Calculated properties

HSE06 predicts that a nanosheet of WSeTe (P6₃mc) (2 layers) has a calculated bandgap energy of 1.24 eV.